A (110) slab of inverse perovskite Ca3SnO was studied in r2SCAN, where its valence band maximum below the vacuum level equals 1.86 eV.
Within PBE, tetragonal RbLaRu4As4 (space group No. 123) is found to have an average volume per atom of 21.5 Å^3/atom.
A (101) slab of tetragonal MgPt2 (space group No. 140) was studied in PBE, where its E_surf equals 0.01 J m-2.
Within PBEsol, a (001) slab of monoclinic Ag11Bi (space group No. 12) is found to have a vacuum work function of 4.18 eV.
cubic Ba2InNbO6 (space group No. 225) was studied in r2SCAN+rVV10, where its net spin moment equals 0.00 Bohr magnetons per atom.
Within PBE, Heusler Cu2ZrAl is found to have a net spin moment of 0.00 Bohr magnetons per atom.
Within r2SCAN, cubic Rb2HfTeO6 (space group No. 225) is found to have a net spin moment of 0.00 Bohr magnetons per atom.
Ag3Cu/Re/Os(0001) (ε = −0.2%, T = 190 °C) was studied in VASP (RPBE), where its d-band center equals -4.19 eV, its minimum site-exchange energy with the second layer equals 2.31 eV, its energy change upon adsorption of CO equals -0.568 eV, its ν(M–CO) of atop CO equals 369 1/cm and its C–O stretching mode of atop-bound CO equals 2004 1/cm.